DFT results

Calculations on CaC2-type lutetium dicarbide (I4/mmm) with MACE-MPA-0 (machine-learned potential) yield a mean atomic volume of 13 A^3/atom.